Q: What does r²SCAN+rVV10 give for GaAlF4 (space group C2/m)?
A: The density-of-states mass md* for holes is 6.9 m0, the effective valence band density of states (300 K) is 4.5e+20 cm^-3 and the energy separation ΔE to the next valence band is 1.01 eV.

Task: estimate the r²SCAN+rVV10 result for PbSe (space group Cmcm).
Answer: density-of-states mass md* for holes 0.81 m0, effective valence band density of states (300 K) 1.8e+19 cm^-3 and energy separation ΔE to the next valence band 0.12 eV

Task: estimate the r²SCAN+rVV10 result for Na₂SrP₂S₆·8H₂O (space group C2/c).
Answer: density-of-states mass md* for holes 9.0 m0, effective valence band density of states (300 K) 6.8e+20 cm^-3 and energy separation ΔE to the next valence band 0.00 eV

Task: estimate the r²SCAN+rVV10 result for S₂Se₂SnZr (space group Pmn2₁).
Answer: density-of-states mass md* for holes 2.4 m0, effective valence band density of states (300 K) 9.1e+19 cm^-3 and energy separation ΔE to the next valence band 0.00 eV

Task: estimate the r²SCAN+rVV10 result for AgLiSe₃Th (space group Cmcm).
Answer: density-of-states mass md* for holes 1.2 m0, effective valence band density of states (300 K) 3.3e+19 cm^-3 and energy separation ΔE to the next valence band 0.14 eV

Q: What does r2SCAN meta-GGA give for Tl2HAsO4 (space group P1)?
A: The density-of-states mass md* for holes is 1.2 m0, the effective valence band density of states (300 K) is 3.4e+19 cm^-3 and the energy separation ΔE to the next valence band is 1.26 eV.